{"compound": "Cu₈P (copper phosphide)", "space_group": "I4/mmm", "system": "(100) facet, 3.8 Å thin film", "method": "r²SCAN", "density of states within about 0.2 eV of the Fermi energy [states/eV per atom]": 0.419}
{"compound": "intermetallic Zr₄FeAg", "system": "(110)-oriented slab, with a thickness of about 9 Å", "method": "r²SCAN", "density of states within about 0.2 eV of the Fermi energy [states/eV per atom]": 0.926}
{"compound": "intermetallic Co₂Pt₃Cu(101) surface", "space_group": "P4/mmm", "system": "7.8 Å thin film", "method": "AM05", "density of states within about 0.2 eV of the Fermi energy [states/eV per atom]": 1.119, "spin polarization near the Fermi level [%]": -56.12, "maximum spin magnetic moment on a single atom [μB]": 2.022}
{"compound": "Sr₂GdO₄ (strontium gadolinium oxide)", "space_group": "Pbam", "system": "(010) facet, 10.0 Å thin film", "method": "GGA-PBEsol", "density of states within about 0.2 eV of the Fermi energy [states/eV per atom]": 0.583, "spin polarization near the Fermi level [%]": 99.78, "maximum spin magnetic moment on a single atom [μB]": 6.608}
{"compound": "intermetallic V₃Ru", "space_group": "Cmcm", "method": "r²SCAN", "density of states within about 0.2 eV of the Fermi energy [states/eV per atom]": 0.527}
{"compound": "Pt", "system": "(101̄0)-oriented slab, thickness of about 10 Å, with substitution of the outermost Pt by Ag", "method": "WC", "density of states within about 0.2 eV of the Fermi energy [states/eV per atom]": 0.774}
{"compound": "Co3Ni", "space_group": "P63/mmc", "method": "GGA-PBEsol", "density of states within about 0.2 eV of the Fermi energy [states/eV per atom]": 0.665, "spin polarization near the Fermi level [%]": -51.50, "maximum spin magnetic moment on a single atom [μB]": 1.668}
{"compound": "intermetallic MgV₅Ru₆", "system": "(001)-oriented slab, approximately 13 Å thick, {110} in cubic notation, with nickel replacing the outermost ruthenium", "method": "GGA-PBEsol", "density of states within about 0.2 eV of the Fermi energy [states/eV per atom]": 1.142, "spin polarization near the Fermi level [%]": 31.37, "maximum spin magnetic moment on a single atom [μB]": 1.519}